compound & symmetry & case & method & remark & result \\
\hline
clean ruthenium (0001) surface & - & bis(acetylacetonato)dicarbonylruthenium adsorbed on a full inhibitor layer of aniline (bound by aniline → C6H6N* + ½ H2; 1.9 per nm²), surface cell area 1.57 nm² & optB88-vdW//r²SCAN+rVV10 & not checked against measurements & energy change on adsorption of the intact molecule (negative if bound) -2.05 eV \\
α-cristobalite SiO2 cut along the (101) plane and hydroxylated to 4.9 Q³ Si–OH groups per nm² & - & etch step (*O)3Zr(OH) + HF(g) + H2O(g) → (*O)3ZrF + H2O(g) + H2O(g) (HF replacing OH, with H2O as the proton's relay; Zr in place of the reacting Si atom), cell area 1.63 nm² & r²SCAN+rVV10 & this method missed its lab check on barriers; a barrierless path may exist; a higher saddle may lie on the way; the saddle covers only a later part of the step; the saddle may be that of another motion & Ea from the start of the path 0.60 eV; ΔE‡ measured from the separated reactants -1.62 eV; effective activation energy Ea,eff (largest rise from any state to any subsequent state, desorption included) 1.71 eV \\
amorphous phase of InGaZnO4 (270 K/ps quench) & - & O atom (of a hydroxyl; neighbours In at 2.12 Å (which has 6 O), In at 2.30 Å (6 O), In at 2.41 Å (4 O); H at 1.022 Å; 1.02 Å from the defect) at interstitial H (charge -1; as a hydroxyl; nearest metals Zn at 2.6 Å, In at 2.7 Å, In at 2.7 Å, In at 2.7 Å and In at 2.9 Å) & r2SCAN & not checked against measurements; a learned potential made the glass; it may ionize in a larger cell; metals trap two of the electrons, and in HSE06 such forms are almost never as stable as charge +1; without the cell's charged background, about 0.2 eV higher per unit of positive charge; with the core hole its sign may differ & initial-state ΔBE(O 1s) vs. the O mean in the defect-free film 0.30 eV; ΔEB(O 1s, initial state) with respect to the same site in the defect-free cell 0.90 eV \\
Ni(CH2CHCH2)2* fragmentation step giving Ni(CH2CHCH2)* + CH2CHCH2* on a NiSi(111) slab with an Ni/Si mixed termination & - & - & optB88-vdW//rev-vdW-DF2 & this method puts whole depositions too far uphill & reaction energy for separately adsorbed reactants and products -1.61 eV \\
molybdenum & Im-3m, #229 & free-standing (111) nanofilm (thickness 0.73 nm), thickness: 8 atomic layers, top-side adsorbate: ordered H at 5.8 atoms/nm², temperature: 300 K, transport direction: [10-1] & PBEsol on rescaled r²SCAN geometries & not checked against measurements & Sharvin conductance per unit width 4.72 G₀/nm; area-normalized ballistic conductance 0.506 ×10¹⁵ S/m²; Sharvin conductance per unit area relative to the bulk value 0.410; conductivity relative to bulk at the same constant relaxation time 0.120; fraction of the adsorbate-free film's ballistic conductance along the same lattice direction 0.665 \\
the gas-phase ligand exchange Al(CH3CH(CH3)O)(CH3)2 + AlCl3 → Al(CH3)2Cl + Al(CH3CH(CH3)O)Cl2 & - & - & PW6B95-D3(BJ)//ωB97X-D3(BJ) & not checked against measurements & molar reaction enthalpy ΔrH at T = 298 K -16.8 kJ/mol \\
Si(100)-(2×1), with one NH2 and one H on each dimer, and every NH2 on the same side of the row & - & reaction Si-H* + aniline → Si-NHPh* + H2, 1.18 nm² cell, gas at 10 Pa & transition-state theory on ωB97M-V//r²SCAN+rVV10 & r2SCAN+rVV10 missed its lab check on sticking probabilities; with estimated vibrations & log10 of the site-normalized net reaction rate in s⁻¹ at 150 °C, with competing channels neglected -17.6; log10 of the site-normalized net reaction rate in s⁻¹ at 250 °C, with competing channels neglected -14.5; log10 of the site-normalized net reaction rate in s⁻¹ at 350 °C, with competing channels neglected -12.4; log10 of the site-normalized net reaction rate in s⁻¹ at 450 °C, with competing channels neglected -10.9 \\
indium gallium oxide (amorphous, 1 In per 5 Ga) & - & O atom (bonded to 3 Ga at 1.83 to 1.93 Å), pristine, quenched model 2 & r²SCAN with semicore states & such values missed their lab check; a learned potential made the glass & ¹⁷O QCC (C_Q) 5.14 MHz \\
baddeleyite-type hafnium(IV) oxide & - & native Hf interstitial (Hf(i)), net magnetization 0 μB (q = +4), 1 μB (q = +3) & r2SCAN & such values missed their lab check & ΔE_rel at q = +4, initial geometry q = +3 0.80 eV; S (q = +4, from the q = +3 geometry) 19; effective harmonic phonon energy of the q = +4 potential energy curve in the +4/+3 configuration coordinate diagram 33 meV; ΔE_rel at q = +3, initial geometry q = +4 0.80 eV; S (q = +3, from the q = +4 geometry) 19; effective harmonic phonon energy of the q = +3 potential energy curve in the +4/+3 configuration coordinate diagram 34 meV \\
a free-standing (110) film of 2 cation layers cut from tetragonal (P42/nmc) Hf0.5Zr0.5O2 & - & indexed on a 3.6 × 3.6 × 5.2 Å cell, Hf and Zr in alternate planes, with 2 H2O taken up on each face per 26 Å² cell & r²SCAN+rVV10 & not checked against measurements & mean cation Bader charge QB in cation layer 1 from the surface, averaged over the upper and lower faces 2.70 e \\
gas-phase reaction In(dmap) + H2O → In(OH) + Hdmap & - & dmap: 1-dimethylamino-2-propoxo & ωB97M(2)//PBE0-D3(BJ) & not checked against measurements; the saddle lies below the separated products; the reactants first form a complex; the barrier from the reactants' complex may be much higher & ΔH^‡ at 298 K for one step, referenced to isolated reactants -35.8 kJ/mol \\
one V atom on free-standing monolayer 1H-MoS2 with O in place of both S atoms of one column & - & - & r²SCAN+rVV10 & this method missed its lab check & energy at the top of the pass-through barrier, relative to the atom far from the sheet 0.16 eV; transition-state energy for passing through the sheet, relative to bulk V 5.07 eV; transition-state energy of through-layer migration, adatom on the pristine layer as reference 2.60 eV \\
a-Al2O3 slab with 7.2 surface OH per nm² & - & reaction OH* + BuPO3H2 → O2P(OH)Bu* + H2O (BuPO3H2 = butylphosphonic acid), surface cell area 1.11 nm² & rev-vdW-DF2//r²SCAN+rVV10 & not checked against measurements; one patch of a glass that a learned potential made; the path is probably at a poor site; the slab has a lower form & overall reaction energy, separated reactants to separated products (annealed surface) -0.97 eV \\
gas-phase reaction CH3N(CH3)CHCHN(CH3)CH3 → CH3N(CH3)CHCHNCH3 + CH3 & - & - & ωB97M-V//PBE0-D3(BJ) & - & enthalpy change for the reaction at 298 K 243.6 kJ/mol \\
amorphous mixed oxide of indium, gallium and zinc in the atomic proportions 4:2:3 & - & Zn atom (bonded to 4 O; 2.56 Å from the defect) at interstitial H (charge +1; as a hydroxyl; nearest metals Zn at 2.2 Å, Zn at 2.6 Å, In at 2.6 Å, In at 2.7 Å and In at 2.8 Å) & r2SCAN & such values missed their lab check; a learned potential made the glass & ⁶⁷Zn C_Q 19.4 MHz; quadrupolar asymmetry 0.88 \\
gaseous LaMe & - & name: methyllanthanum & ωB97X-D3(BJ) & - & zero-point energy EZP 0.877 eV; minimum harmonic frequency ω_min 272 cm⁻¹; highest harmonic vibrational frequency 3090 cm⁻¹ \\
amorphous mixed oxide of indium, gallium and zinc in the atomic proportions 3:2:1 & - & O atom (bonded to 1 In and 2 Ga; to 2 Ga without the defect; 2.56 Å from the defect) at interstitial H (charge -1; as H on metal; nearest metals In at 1.7 Å, Zn at 2.8 Å, In at 3.1 Å, Ga at 3.2 Å and Ga at 3.2 Å) & r2SCAN & such values missed their lab check; a learned potential made the glass; usually not the lowest form at this charge & ¹⁷O QCC (C_Q) 5.55 MHz; quadrupolar asymmetry 0.56 \\
appearance of I⁺ from gaseous RuI2(CO) under electron impact (co-products: RuI(CO) + 2 e⁻) & - & - & PBE0-D3(BJ)//ωB97X-D3(BJ) & not checked against measurements; includes a large, rough spin-orbit shift; a ground state's spin is unsure & thermochemical threshold Eth(0 K) 12.88 eV \\
clean copper (111) surface & - & reaction MoO2Cl2 → MoO2Cl* + Cl* at a full inhibitor layer of acetylacetone (enol) (bound by Hacac → C5H7O2* + ½ H2; 2.7 per nm²), less one molecule per cell,, surface cell area 1.48 nm² & r²SCAN+rVV10 & not checked against measurements; the inhibitors move aside, over an unknown barrier & reaction energy from the separated reactants to the adsorbed products -2.33 eV \\
3C-carborundum & F-43m, #216 & N-on-C substitution (N(C)), q = +1, without phonon-carrier scattering & HSE06 (partly with r²SCAN force constants) + T-matrix and Boltzmann transport & the same calculation in r2SCAN missed its lab check on dopants that give free carriers; the defect's scattering is probably a little low; the change in the bonds probably reaches beyond the atoms calculated & defect concentration for a 10% reduction in lattice thermal conductivity at room temperature 2.9e+20 cm^-3 \\
reaction Si2* → 2 Si* on Si-terminated IrSi(011) (axes b < a < c) & - & - & rev-vdW-DF2 & not checked against measurements & reaction energy for separately adsorbed reactants and products -0.25 eV \\
silicon carbodiimide nitride & Aea2, #41 & Al at an interstitial site (Al(i)) & r2SCAN & the spin is unsure; a lower state may be missing & number of unpaired electrons (q = +3) 0.0; number of unpaired electrons (q = +1) 0.0; number of unpaired electrons (q = 0) 1; number of unpaired electrons (q = -1) 0.0; number of unpaired electrons (q = -3) 0.0; number of unpaired electrons (q = -4) 1 \\
H adatom on a freestanding MoSi2N4 monolayer & - & - & r²SCAN+rVV10 & depends on the cell's size; one charge is never the lowest in HSE06 (negative U); such values missed their lab check & (0/-1) defect level above the top of the valence band 0.65 eV; (0/-1) defect level below the bottom of the conduction band 1.26 eV; position of the 0/-1 defect transition level relative to E_vac -4.83 eV \\
substitutional titanium on an tantalum site in a-Ta36Si14N50 & - & site average & RPBE on r²SCAN geometries & not checked against measurements; a learned potential made the glass; only 1 site gave a value; sites were chosen for an easy hop of the host's atom & Eb(solute–V_Ta), neighbouring pair, positive for attraction -0.24 eV; Em into a neighbouring V_Ta 0.62 eV; difference in vacancy-mediated diffusion activation energy from Ta self-diffusion, taken as barrier difference less vacancy binding energy -0.16 eV \\
N on O's site in amorphous In-Zn oxide (In:Zn = 2:1) & - & at an O site originally bonded to Zn at 1.98 Å, In at 2.12 Å, In at 2.12 Å, In at 2.59 Å & HSE06 & a learned potential made the glass; not checked against measurements, and a related check on crystals missed; a single hole may be bound too weakly; one site in one model & correlation energy U -0.09 eV \\
amorphous Al2O3 with an orthorhombic Hf0.5Zr0.5O2(100) overlayer & - & interstitial H (charge +1; 1.5 Å into the amorphous Al2O3 from the interface; nearest its centre are H at 0.0 Å, O at 1.0 Å and O at 1.8 Å) in a stack & PBEsol on HSE06 geometries & atoms' shifts narrowly missed their lab check; one small model of the interface; the alloy is an ordered stand-in & defect-induced initial-state O 1s core-level shift for one atom 1.0 Å from the defect center 1.87 eV; defect-induced initial-state O 1s core-level shift for one atom 1.8 Å from the defect center 0.79 eV; initial-state ΔBE(Al 2p) due to the defect (single atom, lower ΔBE of 2 site types 2.4 Å from defect center) 0.24 eV; defect-induced Al 2p XPS binding energy shift in the initial-state approximation for the one atom of the higher-valued of 2 types located 2.4 Å from the center of the defect 0.59 eV; defect-induced initial-state Al 2p core-level shift for one atom 2.5 Å from the defect center 0.24 eV; defect-induced initial-state O 1s core-level shift for one atom 2.6 Å from the defect center 0.21 eV \\
a-ZrO2/a-SiO2 interface with a nearby oxygen vacancy & - & 0.8 Å into the amorphous SiO2 from interface 1, total charge +1, reaction: H in the O vacancy → the vacancy + H on a nearby anion & HISS + transition-state theory with a kT/h prefactor & one path at one site in one model; not checked against measurements & log10 of the ZPE-corrected forward rate constant in s⁻¹ at 125 °C -1.3; log10 of the ZPE-corrected forward rate constant in s⁻¹ at 400 °C 4.7; base-10 logarithm of the reverse rate constant (s⁻¹) including zero-point energy at 125 °C -8.8; base-10 logarithm of the reverse rate constant (s⁻¹) including zero-point energy at 400 °C 0.3 \\
pseudomorphic Al0.25Ga0.75N on GaN(0001) & - & Al atom (bonded to 4 N at 1.86 to 1.91 Å; 3.8 Å from the defect's centre; 1.6 Å into the Al0.25Ga0.75N from the interface at the Ga face (0001) of GaN) at interstitial H (charge -1; 2.3 Å into the Al0.25Ga0.75N from the interface at the Ga face (0001) of GaN) in a stack & PBEsol ΔSCF on HSE06 geometries & atoms' shifts narrowly missed their lab check; one small model of the interface; the alloy is an ordered stand-in; the frozen core made Al's shifts 12% off in test molecules & Al 2p CLS vs. the mean BE in the defect-free Al0.25Ga0.75N interior -0.43 eV; initial-state contribution to the Al 2p core-level shift relative to the mean line position inside defect-free Al0.25Ga0.75N -0.42 eV; contribution of final-state effects to the aluminum 2p XPS peak shift from the mean position inside the Al0.25Ga0.75N without the defect -0.01 eV \\
cyclo-CH2CH2CH2CH2CHCH_ads at the Pt(111) surface & - & - & RPBE//rev-vdW-DF2 & the same calculation in rev-vdW-DF2 missed its lab check & E_ads (negative if bound) -0.24 eV; ΔEf [CH4(g)/H2(g) reference] 5.78 eV \\
O2_i molecule in a-In-Ga-Zn-O at an In:Ga:Zn atomic ratio of 2:1:1 & - & averaged over sites adjacent to voids, EF at the CBM, relative to O2 gas & r2SCAN & a learned potential made the glass; not checked against measurements, and a related check on crystals missed; without dispersion & defect formation energy E^f[X^q] for q = 0 0.70 eV; defect formation energy E^f[X^q] for q = -1 0.30 eV; defect formation energy E^f[X^q] for q = -2 -0.06 eV \\
β-phase Si3N4(0001) surface carrying 6.0 fluorine atoms and 6.0 NH groups per nm² on which 2.7 nitrogen atoms per nm² have then been exchanged for 3 F apiece & - & 1.50 nm² supercell & RPBE//r²SCAN+rVV10 & a rebuilt layer, which a real surface needn't reach; this coverage is unstable against its neighbours, or a lower structure was missed & change in the vacuum level from the unmodified surface, with potentials aligned deep in the slab 0.73 eV \\
hexagonal WC & P-6m2 & (11-20) top surface, current in that plane and perpendicular to [0001], single crystal with fully diffuse surfaces & r²SCAN + a Boltzmann size-effect model & not checked against measurements; its bulk resistivity comes from a calculation that missed its lab check & 295 K resistivity of a 5 nm-thick film 37.3 micro-ohm cm; 295 K resistivity of a 10 nm-thick film 25.9 micro-ohm cm; 295 K resistivity of a 20 nm-thick film 19.5 micro-ohm cm \\